When Ca$_{3}$YO$_{4}$ (Pm$\bar{3}$m, cubic) is calculated with r²SCAN, the K$_{0}$ is 131 GPa.
When BaLaZn$_{2}$Si$_{2}$ (P$\bar{3}$m1, trigonal) is calculated with r²SCAN, the K$_{0}$ is 62 GPa.
When GeO$_{2}$ (I4/m, tetragonal) is calculated with r²SCAN, the K$_{0}$ is 188 GPa. Experiment gives GeO2 (amorphous) a bulk modulus of 23.9 GPa.
When W$_{4}$CoNi$_{4}$Pt$_{3}$ (Pmm2, orthorhombic) is calculated with r²SCAN, the K$_{0}$ is 281 GPa.
We ran r2SCAN+rVV10 on Cu$_{2}$HgSnSe$_{3}$S (Cm, monoclinic) and found that its K$_{0}$ is 66 GPa.
We ran r²SCAN on ScHf$_{3}$O$_{6}$ (Cmm2, orthorhombic) and found that its K$_{0}$ is 249 GPa.
We ran r²SCAN on LaNi$_{4}$Si (Cmmm, orthorhombic) and found that its K$_{0}$ is 148 GPa.
When LiBiMg$_{7}$Sn$_{3}$O$_{16}$ (P1, triclinic) is calculated with r²SCAN, the K$_{0}$ is 129 GPa.
When Mn₂AuTe₆ (Pnnm, No. 58) is calculated with r²SCAN, the K$_{0}$ is 33 GPa.
When Zr$_{4}$Ni$_{3}$Ge (Pm, monoclinic) is calculated with PBEsol, the K$_{0}$ is 144 GPa.
When LiYMgSe$_{3}$ (C2/m, monoclinic) is calculated with r2SCAN+rVV10, the K$_{0}$ is 54 GPa.
When Mg$_{3}$VO$_{4}$ (Pm$\bar{3}$m, cubic) is calculated with r2SCAN+U, the K$_{0}$ is 172 GPa.
We ran r²SCAN on Pd$_{5}$Tl (C2/m, monoclinic) and found that its K$_{0}$ is 158 GPa.
We ran PBEsol on Cu$_{3}$Ta$_{2}$O$_{8}$ (P$\bar{1}$, triclinic) and found that its K$_{0}$ is 117 GPa.
We ran r2SCAN+rVV10 on Al6As4S3 (Cmc21) and found that its K$_{0}$ is 54 GPa.
When Ti$_{4}$Ta$_{2}$PtAu$_{3}$C$_{4}$ (R$\bar{3}$m, rhombohedral) is calculated with r²SCAN, the K$_{0}$ is 194 GPa.
We ran r²SCAN on ZrTiCo$_{2}$ (Fm$\bar{3}$m, cubic) and found that its K$_{0}$ is 143 GPa.
When ZnPtO$_{3}$ (R$\bar{3}$, rhombohedral) is calculated with r²SCAN, the K$_{0}$ is 182 GPa.
We ran r2SCAN+rVV10 on Cd2SiAs2Br2 (I-42d) and found that its K$_{0}$ is 37 GPa.
When Si$_{3}$P$_{2}$S$_{3}$ (Fm$\bar{3}$m, cubic) is calculated with r²SCAN, the K$_{0}$ is 25 GPa.
We ran r2SCAN+rVV10 on RuOsTe4 (P21/c) and found that its K$_{0}$ is 135 GPa.
When Li2Ni2B (Pbam) is calculated with r²SCAN, the K$_{0}$ is 104 GPa.
We ran r2SCAN+rVV10 on Rb3CuO2 (P41212) and found that its K$_{0}$ is 27 GPa.
When La3Ge5 (R32) is calculated with r²SCAN, the K$_{0}$ is 71 GPa.